Calculated properties

With r2SCAN+rVV10, we obtain for Sn2AsTe [R-3m] a Sn 5s PDOS at EF (states/eV/Sn atom) of 0.23, a Sn 5p PDOS at EF (states/eV/Sn atom) of 0.23, an As 4s PDOS at EF (states/eV/As atom) of 0.029, an As 4p PDOS at EF (states/eV/As atom) of 0.59, a Te 5s PDOS at EF (states/eV/Te atom) of 0.018 and a Te 5p PDOS at EF (states/eV/Te atom) of 0.57.

With r2SCAN, we obtain for La2MnScS6 [P2_1/c] an elastic constant C11 of 96.5 GPa, an elastic constant C12 of 57.5 GPa, an elastic constant C13 of 55.2 GPa, an elastic constant C22 of 120 GPa, an elastic constant C23 of 52.9 GPa and an elastic constant C33 of 140 GPa.

Calculations on CaP (calcium monophosphide) [P-62m] with r2SCAN shifted to the HSE06 gap yield a n∞ of 2.71, a high-frequency dielectric constant of 7.33, a refractive index n (λ = 589 nm) of 3.15, a Δn(λ → ∞) of 0.589, a birefringence (λ = 589 nm) of 0.898 and a direct optical absorption onset E_onset at 1 μm⁻¹ of 1.86 eV.

Calculations on Sr2Pd4Ge3As [P-4m2] with r2SCAN yield an abs. cross section per particle volume (small sphere in water, 400–700 nm) of 34 μm²/μm³ and an abs. cross section per particle volume (small sphere in water, 700–1350 nm) of 4.2 μm²/μm³.

With r2SCAN, we obtain for Pd3Cu5Au3 [Cm] a modulus of rigidity (G) of 42.5 GPa, a tensile modulus of 117 GPa, a transverse contraction ratio of 0.38, a density ρ of 13.1 g/cm^3, a K of 166 GPa and a universal anisotropy index A^U of 1.4.

With r2SCAN, we obtain for Ti8C3N3S2 [P-3m1] a n(Ti 3d) per atom summed over filled states of 2.7, a centroid of the occupied Ti 3d PDOS (EF = 0) of -3.52 eV, a n(C 2p) per atom summed over filled states of 3.3, a centroid of the occupied C 2p PDOS (EF = 0) of -3.67 eV, a n(N 2p) per atom summed over filled states of 4.2 and a centroid of the occupied N 2p PDOS (EF = 0) of -5.46 eV.

With r2SCAN, we obtain for CaMg2Ge2 [P4/nmm] a bare intraband plasma frequency ħω_p of 4.70 eV, a lowest principal unscreened plasma frequency of 0.84 eV, a lowest plasmon frequency of 1.65 eV, an extent of the optically clear region above the plasmon energy of 0.00 eV, a solar-weighted absorptance of an optically thick sample of 46 % and a T_lum (film thickness 10 nm) of 26 %.

With r2SCAN, we obtain for Pb2InTaO6 [C2/m] an EFG Vzz (Ta) of -8.55 ×10²¹ V/m², a Ta quadrupolar asymmetry parameter ηQ of 0.40, a magnitude of CQ(Ta) of 656 MHz and a max. NQR freq. (Ta) of 138 MHz.